Computed values

hexagonal molybdenum mononitride (No. 194) | r2SCAN meta-GGA | DOS near E$_{F}$ (about ±0.4 eV) 0.388 states/eV per atom
orthorhombic SnIn$_{3}$Ag$_{2}$Zr$_{2}$ (No. 69) | r2SCAN meta-GGA | DOS near E$_{F}$ (about ±0.4 eV) 0.336 states/eV per atom | energy of mixing ΔE$_{mix}$ (reference states: ZrAgIn$_{2}$ and ZrAgSn$_{2}$, both in space group P4/mmm) -18.23 meV per atom
monoclinic Zn$_{5}$Ag$_{2}$Ir (No. 12), neutral Ag on the Ir site ($\mathrm{Ag_{Ir}}$), cell size N$_{atoms}$ = 32 | HSE06 hybrid DFT | DOS near E$_{F}$ (about ±0.4 eV) 0.243 states/eV per atom
TaNb3Mo4 (Pmmm) | r2SCAN meta-GGA | DOS near E$_{F}$ (about ±0.4 eV) 0.694 states/eV per atom
Sc6IrCo5 (Cmmm) | HSE06 hybrid DFT | DOS near E$_{F}$ (about ±0.4 eV) 0.350 states/eV per atom | spin polarisation near the Fermi level -12.97 % | highest spin magnetic moment among all atomic sites 1.439 Bohr magnetons
D022 Pt$_{3}$V | optB88-vdW | DOS near E$_{F}$ (about ±0.4 eV) 0.915 states/eV per atom | spin polarisation near the Fermi level 23.26 % | highest spin magnetic moment among all atomic sites 0.653 Bohr magnetons [expt.: Pt3V (phase not stated): ordered moment 1 μB (for V, 1.7 K, atomically ordered)]
tetragonal ZnNi$_{9}$Sb$_{2}$ (No. 123), Sn on the Zn site ($\mathrm{Sn_{Zn}}$), on 1 of 4 sublattice sites | N12 | DOS near E$_{F}$ (about ±0.4 eV) 0.775 states/eV per atom | net magnetic moment of the simulation cell (spin only) 0.001 Bohr magnetons | highest spin magnetic moment among all atomic sites 0.000 Bohr magnetons
tetragonal InPd$_{2}$Hf (No. 123), with +1.6% equibiaxial strain parallel to (001) in the ordered crystal's frame | r2SCAN meta-GGA | DOS near E$_{F}$ (about ±0.4 eV) 0.491 states/eV per atom
monoclinic In$_{5}$NP$_{2}$Sb$_{2}$ (No. 8) | DFT-LDA | DOS near E$_{F}$ (about ±0.4 eV) 0.125 states/eV per atom
cubic Yb$_{4}$As$_{3}$, Lu on the Yb site ($\mathrm{Lu_{Yb}}$), on 1 of 16 sublattice sites | TASK | DOS near E$_{F}$ (about ±0.4 eV) 0.503 states/eV per atom
cubic InCoMn$_{2}$ (No. 216), neutral Mn-site vacancy ($\mathrm{V_{Mn}}$) (next to 4 Co and 4 Mn), cell size N$_{atoms}$ = 32 | DFT (PBEsol) (remark: doubtful) | DOS near E$_{F}$ (about ±0.4 eV) 0.741 states/eV per atom | spin polarisation near the Fermi level 18.54 % | net magnetic moment of the simulation cell (spin only) 8.889 Bohr magnetons | highest spin magnetic moment among all atomic sites 3.128 Bohr magnetons
CaMnIn4Se8 (R3m), Ga substituting for In (6-fold site), 1 in 8 | rMS-RPBEl | DOS near E$_{F}$ (about ±0.4 eV) 0.114 states/eV per atom | spin polarisation near the Fermi level 68.45 % | net magnetic moment of the simulation cell (spin only) 9.861 Bohr magnetons | highest spin magnetic moment among all atomic sites 4.303 Bohr magnetons
tetragonal CuRhHf$_{4}$ (No. 123), Au on the Cu site ($\mathrm{Au_{Cu}}$), on 1 of 4 sublattice sites | DFT (PBEsol) | DOS near E$_{F}$ (about ±0.4 eV) 0.681 states/eV per atom
A15 Mo3Si (Pm-3n), Hf substituting for Mo, 8.33% Hf | r2SCAN meta-GGA | DOS near E$_{F}$ (about ±0.4 eV) 0.452 states/eV per atom
AuCu5Sn6 (P-31m) | DFT (PBEsol) | DOS near E$_{F}$ (about ±0.4 eV) 0.335 states/eV per atom
rhombohedral Nb$_{4}$Ba$_{5}$LiO$_{15}$ (No. 166), S on the O site ($\mathrm{S_{O}}$) (site 1 of 3), on 1 of 15 sublattice sites | r2SCAN+D3(BJ) | DOS near E$_{F}$ (about ±0.4 eV) 0.146 states/eV per atom
rhombohedral bismuth (No. 166), substitutional Cd ($\mathrm{Cd_{Bi}}$), on 1 of 32 sublattice sites | HSE06 hybrid DFT | DOS near E$_{F}$ (about ±0.4 eV) 0.223 states/eV per atom
cubic In$_{2}$Au (No. 225) | MVS | DOS near E$_{F}$ (about ±0.4 eV) 0.319 states/eV per atom
L12 SnNi$_{3}$ (No. 221), Ti on the Ni site ($\mathrm{Ti_{Ni}}$), on 1 of 24 sublattice sites | HSE06 hybrid DFT | DOS near E$_{F}$ (about ±0.4 eV) 0.375 states/eV per atom
tetragonal Au$_{5}$Ta (No. 123), neutral Au-site vacancy ($\mathrm{V_{Au}}$) (site 3 of 3), cell size N$_{atoms}$ = 24 | DFT (PBEsol) | DOS near E$_{F}$ (about ±0.4 eV) 0.485 states/eV per atom
antiperovskite tetracobalt nitride, Mg on the Co site ($\mathrm{Mg_{Co}}$) (12-fold site), Mg doping level: 12.5% | r2SCAN meta-GGA | DOS near E$_{F}$ (about ±0.4 eV) 0.612 states/eV per atom | spin polarisation near the Fermi level -66.16 % | net magnetic moment of the simulation cell (spin only) 10.56 Bohr magnetons | highest spin magnetic moment among all atomic sites 2.099 Bohr magnetons
rhombohedral GaPt$_{3}$Sc$_{4}$ (No. 166) | HSEsol | DOS near E$_{F}$ (about ±0.4 eV) 0.432 states/eV per atom
orthorhombic AlNi$_{5}$ (No. 59) | TM | DOS near E$_{F}$ (about ±0.4 eV) 1.102 states/eV per atom | spin polarisation near the Fermi level -38.39 % | highest spin magnetic moment among all atomic sites 0.344 Bohr magnetons
tetragonal MoTaN (No. 129), Li on the Mo site ($\mathrm{Li_{Mo}}$), Li doping level: 25% | WC | DOS near E$_{F}$ (about ±0.4 eV) 0.420 states/eV per atom